When H3PO4-assisted H2O cleavage in water of the Si-O bond of the SiGe-oxide cluster model SiF3-OGe(OH)3 (3 additional explicit H₂O, etchant at 1 mol L⁻¹, associative reaction path) is calculated with PBE0-D3(BJ)/SMD//B3LYP-D4 (remark: this method missed its lab check), the complexation free energy at 25 °C (reactant complex minus separated reactants) is 15.3 kJ/mol.
When the aqueous cleavage of the Si-O bond of Si(OH)3-OPO(OH)2 (a cluster model of phosphosilicate glass) by HF2⁻ with NH4⁺ (3 further explicit waters, etchant at 1 mol/L, its parts already together, associative path) is calculated with ωB97M-V/SMD//B3LYP-D4 (remark: this method missed its lab check), the complexation free energy at 25 °C (reactant complex minus separated reactants) is -20.9 kJ/mol, the ΔG‡(TS1) relative to separated reactants (Si–F formation + 2 H transfers, 25 °C) is 12.5 kJ/mol, the Gibbs free energy change for forming the intermediate adduct from the separated reactants at 25 °C is -26.8 kJ/mol, the Gibbs free energy ΔG at 25 °C of the second transition state, in which the Si–O bond breaks and H is transferred, referenced to infinitely separated reactants is -16.3 kJ/mol and the ΔG_PC relative to isolated reactants (T = 25 °C) is -35.2 kJ/mol.
We ran PBE0-D3(BJ)/SMD//B3LYP-D4 on germanium Ge-Ge bond oxidation (aqueous, oxidizer H2O2, cluster model Ge(OH)2F-GeH3) (3 additional explicit water molecules, 1 M etchant, stepwise oxidation) (remark: this method missed its lab check) and found that its complexation free energy at 25 °C (reactant complex minus separated reactants) is 19.9 kJ/mol, its Gibbs free energy change for forming the intermediate adduct from the separated reactants at 25 °C is 45.5 kJ/mol, its G(TS2) − G(separated reactants) for Ge–O bond making, Ge–Ge and O–O bond breaking and H transfer at 25 °C is 99.0 kJ/mol and its ΔG_PC relative to isolated reactants (T = 25 °C) is -329.9 kJ/mol.
We ran ωB97M-V/SMD//B3LYP-D4 on the aqueous cleavage of the In-O bond of In(OH)2(H2O)-OIn(OH)2(H2O) (a cluster model of In2O3) by water (3 further explicit waters, in pure water, hydrolysis) (remark: this method missed its lab check; includes the metal's uptake of water; the metal may hold too few waters; forms with a further bridge, which can be much lower, were left out) and found that its complexation free energy at 25 °C (reactant complex minus separated reactants) is -50.9 kJ/mol, its transition-state Gibbs energy with respect to the separated reactants (In–O scission, 25 °C) is -19.2 kJ/mol and its ΔG_PC relative to isolated reactants (T = 25 °C) is -23.3 kJ/mol.
When the aqueous cleavage of the Ge-O bond of GeH3-OH by water (3 further explicit waters, in pure water, associative path) is calculated with ωB97M-V/SMD//B3LYP-D4 (remark: this method missed its lab check), the complexation free energy at 25 °C (reactant complex minus separated reactants) is 14.3 kJ/mol, the Gibbs free energy change for forming the intermediate adduct from the separated reactants at 25 °C is 98.3 kJ/mol, the relative Gibbs energy of TS2 at 25 °C (Ge-O cleavage and 2 H transfers, separated reactants set to zero) is 99.7 kJ/mol and the ΔG_PC relative to isolated reactants (T = 25 °C) is 12.5 kJ/mol.
We ran LC-ωPBE-D3(BJ)/SMD//B3LYP-D4 on the aqueous cleavage of the Ge-Ge bond of GeH2(GeH3)-GeH3 (a cluster model of germanium) by HF2⁻ (4 further explicit waters, etchant at 1 mol/L, direct path with no adduct) (remark: this method missed its lab check) and found that its complexation free energy at 25 °C (reactant complex minus separated reactants) is 21.3 kJ/mol and its relative Gibbs energy ΔG of the intermediate (bond cleaved, incoming group bound to the central atom, 25 °C, separated reactants as zero) is 160.6 kJ/mol.
We ran ωB97M-V/C-PCM//B3LYP-D4 on the aqueous cleavage of the Ge-Ge bond of GeH(GeH3)(OH)-GeH3 (a cluster model of germanium) by HF with H3O⁺ (3 further explicit waters, etchant at 1 mol/L, its parts already together, associative path) (remark: this method missed its lab check) and found that its complexation free energy at 25 °C (reactant complex minus separated reactants) is 20.3 kJ/mol, its Gibbs free energy of the first transition state (Ge-F bond formation and H transfer) relative to the separated reactants at 25 °C is 22.6 kJ/mol, its relative free energy ΔG of the adduct IM1 at 25 °C (separated reactants taken as zero) is 10.5 kJ/mol, its G(TS2) − G(separated reactants) for the Ge–Ge bond-breaking step at 25 °C is 169.4 kJ/mol, its ΔG(IM2) relative to isolated reactants (bond cleaved, new group on central atom, T = 25 °C) is 158.7 kJ/mol and its ΔG_PC relative to isolated reactants (T = 25 °C) is 2.2 kJ/mol.
When the aqueous-phase water attack that cleaves the Si-O bond of a low-k carbon-doped oxide model (the Si(CH3)(OH)2-OSiH3 cluster) (associative route in pure H₂O, 2 explicit waters in addition to the reactants) is calculated with r²SCAN-D4/SMD//B3LYP-D4 (remark: this method missed its lab check), the complexation free energy at 25 °C (reactant complex minus separated reactants) is 9.1 kJ/mol, the ΔG‡(TS1) relative to separated reactants (Si–O formation + 2 H transfers, 25 °C) is 92.9 kJ/mol, the relative free energy ΔG of the adduct IM1 at 25 °C (separated reactants taken as zero) is 94.5 kJ/mol, the G(INT2, adduct) − G(separated reactants) at 25 °C is 55.3 kJ/mol, the TS3 free energy relative to infinitely separated reactants (Si–O scission with 3 H transfers, T = 25 °C) is 99.4 kJ/mol and the ΔG_PC relative to isolated reactants (T = 25 °C) is 19.5 kJ/mol.
We ran PBE0-D3(BJ)/SMD//B3LYP-D4 on the aqueous cleavage of the Si-P bond of SiH2(OH)-PH2 (a cluster model of phosphorus-doped silicon) by HF with H3O⁺ (3 further explicit waters, etchant at 1 mol/L, its parts already together, associative path) (remark: this method missed its lab check) and found that its complexation free energy at 25 °C (reactant complex minus separated reactants) is 20.8 kJ/mol, its ΔG‡(TS1) relative to separated reactants (Si–F formation + 2 H transfers, 25 °C) is 51.0 kJ/mol, its relative free energy ΔG of the adduct IM1 at 25 °C (separated reactants taken as zero) is 17.5 kJ/mol, its G_rel of the 2nd TS (H transfer, 25 °C, reference: reactants at infinite separation) is 42.9 kJ/mol, its G(INT2, adduct) − G(separated reactants) at 25 °C is 15.7 kJ/mol and its G_rel of the 3rd intermediate (adduct, T = 25 °C, zero at isolated reactants) is 4.4 kJ/mol.
When aqueous Ge–Si hydrolysis (cluster: Ge(SiH3)2(OH)-SiH3, model for: SiGe, reagent: H2O, assisting species: NH3) (3 additional explicit H₂O, etchant at 1 mol L⁻¹, associative reaction path) is calculated with ωB97M-V/C-PCM//B3LYP-D4 (remark: this method missed its lab check), the complexation free energy at 25 °C (reactant complex minus separated reactants) is 19.7 kJ/mol, the relative free energy ΔG of the adduct IM1 at 25 °C (separated reactants taken as zero) is 53.8 kJ/mol, the ΔG(IM2) relative to isolated reactants (bond cleaved, new group on central atom, T = 25 °C) is 125.4 kJ/mol, the free energy of the H-transfer transition state TS3 relative to the isolated reactants at 25 °C is 130.1 kJ/mol and the ΔG_PC relative to isolated reactants (T = 25 °C) is 2.8 kJ/mol.
When the aqueous cleavage of the Si-O bond of Si(OSiH3)2(OH)-OH (a cluster model of SiO2) by F⁻ with NH4⁺ (3 further explicit waters, etchant at 1 mol/L, its parts already together, associative path) is calculated with ωB97M-V/C-PCM//B3LYP-D4 (remark: this method missed its lab check), the complexation free energy at 25 °C (reactant complex minus separated reactants) is 7.7 kJ/mol, the G(TS1) − G(separated reactants) for Si–F formation at 25 °C is 41.1 kJ/mol, the relative free energy ΔG of the adduct IM1 at 25 °C (separated reactants taken as zero) is 20.9 kJ/mol, the ΔG(separated reactants → TS2) at 25 °C with 2 H transfers in TS2 is 58.1 kJ/mol, the G(INT2, adduct) − G(separated reactants) at 25 °C is 48.7 kJ/mol and the G_rel of the 3rd intermediate (adduct, T = 25 °C, zero at isolated reactants) is 50.0 kJ/mol.
We ran DLPNO-CCSD(T)/CBS//B3LYP-D4 plus ωB97M-V/SMD solvation on Si–Si bond scission by OH⁻ in water for the silicon model cluster SiH2(SiH3)–SiH3 (+1 explicit H2O, [etchant] = 1 M, associative route) (remark: this method missed its lab check; with so few waters the separated reactants lie too high, so the etchant seems too reactive) and found that its complexation free energy at 25 °C (reactant complex minus separated reactants) is 27.1 kJ/mol, its relative free energy ΔG of the adduct IM1 at 25 °C (separated reactants taken as zero) is 11.4 kJ/mol, its G(TS2) − G(separated reactants) for the Si–Si bond-breaking step at 25 °C is 19.5 kJ/mol, its ΔG(IM2) relative to isolated reactants (bond cleaved, new group on central atom, T = 25 °C) is 10.4 kJ/mol, its free energy of the H-transfer transition state TS3 relative to the isolated reactants at 25 °C is 11.9 kJ/mol and its ΔG_PC relative to isolated reactants (T = 25 °C) is -76.6 kJ/mol.
When the aqueous cleavage of the Si-N bond of Si(NH2)2(OH)-NH2 (a cluster model of silicon nitride) by HO2⁻ (keeping its O-O bond) (3 further explicit waters, etchant at 1 mol/L, associative path) is calculated with r²SCAN-D4/SMD//B3LYP-D4 (remark: this method missed its lab check), the complexation free energy at 25 °C (reactant complex minus separated reactants) is -5.6 kJ/mol, the G(TS1) − G(separated reactants) for Si–O formation at 25 °C is 33.6 kJ/mol, the relative free energy ΔG of the adduct IM1 at 25 °C (separated reactants taken as zero) is 14.9 kJ/mol, the G_rel of the 2nd TS (H transfer, 25 °C, reference: reactants at infinite separation) is 19.7 kJ/mol, the G(INT2, adduct) − G(separated reactants) at 25 °C is -3.0 kJ/mol and the free energy of the H-transfer transition state TS3 relative to the isolated reactants at 25 °C is -2.8 kJ/mol.
We ran r²SCAN-D4/SMD//B3LYP-D4 on the aqueous Ge(OH)F2-SiH3 + HF reaction (Ge–Si cleavage, SiGe cluster model) (3 additional explicit H₂O, etchant at 1 mol L⁻¹, associative reaction path) (remark: this method missed its lab check) and found that its complexation free energy at 25 °C (reactant complex minus separated reactants) is 20.1 kJ/mol, its Gibbs free energy change for forming the intermediate adduct from the separated reactants at 25 °C is 8.6 kJ/mol, its Gibbs free energy ΔG at 25 °C of the second transition state, in which the Ge–Si bond breaks and H is transferred, referenced to infinitely separated reactants is 165.4 kJ/mol and its ΔG_PC relative to isolated reactants (T = 25 °C) is -4.7 kJ/mol.
When the breaking of the Y-O bond by H3PO4(aq) in yttrium silicate modeled as the cluster Y(OH)2(H2O)-OSi(OH)3 (1 M etchant, 3 more waters treated explicitly, bond from the metal to the incoming group forms first) is calculated with ωB97M-V/C-PCM//B3LYP-D4 (remark: this method missed its lab check; includes the metal's uptake of water; the metal may hold too few waters; forms with a further bridge, which can be much lower, were left out), the complexation free energy at 25 °C (reactant complex minus separated reactants) is -131.4 kJ/mol, the G(TS1) − G(separated reactants) for Y–O formation at 25 °C is -123.8 kJ/mol, the Gibbs free energy of the first intermediate (bond intact, new non-water ligand on the metal) relative to the separated reactants at 25 °C is -171.1 kJ/mol, the ΔG(separated reactants → transition state 2) for forming the Y–O bond at 25 °C is -143.0 kJ/mol and the ΔG(separated reactants → Int2) at 25 °C, with the bond still intact and a new ligand other than water on the metal is -178.2 kJ/mol.
When the aqueous cleavage of the Si-C bond of Si(OH)F2-CH3 (a cluster model of a low-k organosilicate) by NH2O⁻ (3 further explicit waters, etchant at 1 mol/L, associative path) is calculated with PBE0-D3(BJ)/SMD//B3LYP-D4 (remark: this method missed its lab check), the complexation free energy at 25 °C (reactant complex minus separated reactants) is -26.6 kJ/mol, the Gibbs energy of the first transition state relative to the separated reactants (2 Si-O bonds form and H transfer, 25 °C) is 78.4 kJ/mol, the Gibbs free energy change for forming the intermediate adduct from the separated reactants at 25 °C is 32.6 kJ/mol, the G(TS2) − ΣG(isolated reactants) for Si–C bond breaking with H transfer at 25 °C is 91.3 kJ/mol and the ΔG_PC relative to isolated reactants (T = 25 °C) is -112.5 kJ/mol.
When aqueous-phase acidic hydrolysis of the silicon–nitrogen bond by H3O⁺ in silicon nitride modeled as the Si(NH2)2(OH)-NHSiH3 cluster (4 additional explicit H₂O, etchant at 1 mol L⁻¹, associative reaction path) is calculated with PBE0-D3(BJ)/SMD//B3LYP-D4 (remark: this method missed its lab check), the complexation free energy at 25 °C (reactant complex minus separated reactants) is -27.9 kJ/mol, the G(TS1) − G(separated reactants) for Si–O formation at 25 °C is -3.0 kJ/mol, the relative free energy ΔG of the adduct IM1 at 25 °C (separated reactants taken as zero) is -23.3 kJ/mol, the G(INT2, adduct) − G(separated reactants) at 25 °C is -14.6 kJ/mol, the G_rel of the 3rd intermediate (adduct, T = 25 °C, zero at isolated reactants) is -70.1 kJ/mol and the free energy ΔG at 25 °C of transition state 4 (formation of the Si-O bond) relative to the free reactants is -13.7 kJ/mol.
When Si-N bond breaking by aqueous N(CH3)4⁺/OH⁻ etchant in the Si nitride model cluster Si(NHSiH3)(NH2)2-NH2 (associative route in 1 M pre-associated etchant with 3 extra explicit solvent waters) is calculated with r²SCAN-D4/SMD//B3LYP-D4 (remark: this method missed its lab check), the complexation free energy at 25 °C (reactant complex minus separated reactants) is 16.7 kJ/mol, the G(TS1) − G(separated reactants) for Si–O formation at 25 °C is 66.9 kJ/mol, the relative free energy ΔG of the adduct IM1 at 25 °C (separated reactants taken as zero) is 30.4 kJ/mol, the G(INT2, adduct) − G(separated reactants) at 25 °C is 8.4 kJ/mol, the G_rel of the 3rd intermediate (adduct, T = 25 °C, zero at isolated reactants) is 14.3 kJ/mol and the ΔG_PC relative to isolated reactants (T = 25 °C) is -49.0 kJ/mol.
When the aqueous cleavage of the Si-O bond of SiF3-OSi(OH)3 (a cluster model of SiO2) by OH⁻ (4 further explicit waters, etchant at 1 mol/L, associative path) is calculated with r²SCAN-D4/SMD//B3LYP-D4 (remark: this method missed its lab check), the complexation free energy at 25 °C (reactant complex minus separated reactants) is -36.8 kJ/mol, the relative free energy ΔG of the adduct IM1 at 25 °C (separated reactants taken as zero) is -36.7 kJ/mol, the ΔG(separated reactants → TS2) at 25 °C with 2 H transfers in TS2 is -43.4 kJ/mol, the G(INT2, adduct) − G(separated reactants) at 25 °C is -87.6 kJ/mol, the relative Gibbs energy of the third transition state (Si-O bond formation, 25 °C, separated reactants = 0) is -51.8 kJ/mol and the G_rel of the 3rd intermediate (adduct, T = 25 °C, zero at isolated reactants) is -60.3 kJ/mol.
We ran ωB97M-V/C-PCM//B3LYP-D4 on the reaction of the silicon oxynitride model cluster Si(NH2)(OH)2-OSiH3 with aqueous H2F3⁻ to break the Si–O bond (3 additional explicit H₂O, etchant at 1 mol L⁻¹, associative reaction path) (remark: this method missed its lab check) and found that its complexation free energy at 25 °C (reactant complex minus separated reactants) is 9.7 kJ/mol, its G(TS1) − G(separated reactants) for Si–F formation at 25 °C is 34.8 kJ/mol, its relative free energy ΔG of the adduct IM1 at 25 °C (separated reactants taken as zero) is -34.1 kJ/mol, its Gibbs energy change from the separated reactants to transition state 2 (formation of the Si–F bond accompanied by hydrogen transfer) at 25 °C is 7.5 kJ/mol, its G(INT2, adduct) − G(separated reactants) at 25 °C is -19.4 kJ/mol and its free energy of the H-transfer transition state TS3 relative to the isolated reactants at 25 °C is -7.3 kJ/mol.
We ran PBE0-D3(BJ)/SMD//B3LYP-D4 on OH⁻-mediated Ti–O bond scission in the TiO2 model cluster Ti(OH)3-OTi(OH)3 in water (no further explicit waters, etchant at 1 mol/L, hydrolysis) (remark: this method missed its lab check; includes the metal's uptake of water; the metal may hold too few waters; with so few waters the separated reactants lie too high, so the etchant seems too reactive; forms with a further bridge, which can be much lower, were left out) and found that its complexation free energy at 25 °C (reactant complex minus separated reactants) is -94.2 kJ/mol, its transition-state Gibbs energy with respect to the separated reactants (Ti–O scission, 25 °C) is -55.9 kJ/mol and its ΔG_PC relative to isolated reactants (T = 25 °C) is -72.8 kJ/mol.
When the aqueous cleavage of the Si-C bond of Si(OH)3-C6H5 (a cluster model of a low-k film, as made or after a plasma) by HF2⁻ (3 further explicit waters, etchant at 1 mol/L, associative path) is calculated with ωB97M-V/SMD//B3LYP-D4 (remark: this method missed its lab check), the complexation free energy at 25 °C (reactant complex minus separated reactants) is 5.8 kJ/mol, the G(TS1) − G(separated reactants) for Si–F formation at 25 °C is 53.6 kJ/mol, the Gibbs free energy change for forming the intermediate adduct from the separated reactants at 25 °C is 33.2 kJ/mol, the G(TS2) − ΣG(isolated reactants) for Si–C bond breaking with H transfer at 25 °C is 116.2 kJ/mol and the ΔG_PC relative to isolated reactants (T = 25 °C) is -96.7 kJ/mol.
We ran LC-ωPBE-D3(BJ)/SMD//B3LYP-D4 on Si(OH)F2-CH2SiH3 Si-C bond oxidation by aqueous H2O2 with F⁻, cluster model of SiC or SiCO (3 extra waters included explicitly, relative to the preassociated etchant at 1 M, multistep oxidation path) (remark: this method missed its lab check) and found that its complexation free energy at 25 °C (reactant complex minus separated reactants) is 11.4 kJ/mol, its G(TS1) − G(separated reactants) for Si–F formation at 25 °C is 28.7 kJ/mol, its relative free energy ΔG of the adduct IM1 at 25 °C (separated reactants taken as zero) is 2.6 kJ/mol, its relative free energy ΔG of transition state 2 (Si–O bond making accompanied by 3 H transfers) at 25 °C with the separated reactants taken as zero is 69.3 kJ/mol, its G(INT2, adduct) − G(separated reactants) at 25 °C is 43.5 kJ/mol and its Gibbs energy of the third transition state relative to the separated reactants (C-O forms, Si-C breaks, O-O breaks and H transfer, 25 °C) is 147.3 kJ/mol.
When the aqueous AlCl2(H2O)-NH2 + HBr reaction (Al–N cleavage, AlN cluster model) (via initial addition of the incoming ligand to the metal, 1 M etchant as a preformed complex, 3 added explicit waters) is calculated with LC-ωPBE-D3(BJ)/SMD//B3LYP-D4 (remark: this method missed its lab check; includes the metal's uptake of water; the metal may hold too few waters), the complexation free energy at 25 °C (reactant complex minus separated reactants) is -38.8 kJ/mol, the G(TS1) − G(separated reactants) for Al–Br formation at 25 °C is -5.9 kJ/mol, the ΔG(separated reactants → intermediate) at 25 °C, with the bond still intact and a new ligand other than water on the metal is -8.7 kJ/mol, the Gibbs free energy ΔG at 25 °C of the second transition state, in which the Al–N bond breaks and H is transferred, referenced to infinitely separated reactants is 54.8 kJ/mol and the ΔG_PC relative to isolated reactants (T = 25 °C) is -12.6 kJ/mol.
When Si–Si bond cleavage by aqueous NH2O⁻ at the (100)-like SiH(OH)-Si edge site of the H-terminated Si10 cage cluster (3 additional explicit H₂O, etchant at 1 mol L⁻¹, associative reaction path) is calculated with r²SCAN-D4/SMD//B3LYP-D4 (remark: this method missed its lab check), the complexation free energy at 25 °C (reactant complex minus separated reactants) is -25.8 kJ/mol, the Gibbs free energy of the first transition state (Si-O bond formation and H transfer) relative to the separated reactants at 25 °C is 14.8 kJ/mol, the relative free energy ΔG of the adduct IM1 at 25 °C (separated reactants taken as zero) is -13.6 kJ/mol, the G(TS2) − G(separated reactants) for the Si–Si bond-breaking step at 25 °C is 1.8 kJ/mol, the ΔG(IM2) relative to isolated reactants (bond cleaved, new group on central atom, T = 25 °C) is -13.3 kJ/mol and the free energy of the H-transfer transition state TS3 relative to the isolated reactants at 25 °C is -11.5 kJ/mol.